DFT results

Calculations on ferroelectric orthorhombic (Pca2_1) Hf$_{0.5}$Zr$_{0.5}$O$_2$(111) sandwiched between short-circuited Rh(111) electrodes (6 cation planes thick, ordered alloy, fcc Rh strained to fit the film, abrupt single-domain model, polarization counted from cubic fluorite, polarized from bottom to top, with one O vacancy just under cation plane 3 from the bottom (by its place in the cubic fluorite), on a site that is threefold in the bulk, one per 45 Å², neutral cell) with r2SCAN+rVV10 (remark: not checked against measurements; the defect may be spread over several sites) yield a distance of the closest zirconium atom from the vacancy site in the optimised geometry of 2.15 angstrom, a distance of the closest oxygen atom from the vacancy site in the optimised geometry of 1.26 angstrom and a distance of the closest hafnium atom from the vacancy site in the optimised geometry of 2.13 angstrom.